{"compound": "TlCs2Cl5", "space_group": "Pnma, orthorhombic", "method": "r2SCAN+rVV10 shifted to the HSE06 gap", "n∞": 1.82, "high-frequency relative permittivity": 3.32, "optical constant n at 589 nm": 1.89, "long-wavelength birefringence": 0.016, "double refraction for 589 nm light": 0.017, "Abbe number Vd": 15}
{"compound": "Zn5Pt6Si", "space_group": "Immm, orthorhombic", "method": "DFT-r2SCAN", "volume [Å^3/atom]": 14.1}